Computed values

* V_O–Cl complex near the m-HfO2(001)/a-SiO2 interface, interface 1, 0.2 Å deep in the monoclinic HfO2: hybrid DFT (HSE06) (remark: one site in one model; the defect moves or rebonds away from this site; its depth differs with its charge; this method missed its lab check) isotropic Hf-177 hyperfine coupling of the atom with the most spin (charge state 0) 220.4 MHz